Calculated properties

Within HSE06, of the electrons alone, at long wavelengths, Lu2LiKO4 (R3m) is found to have a Δn of 0.161 and a refractive index of 1.799.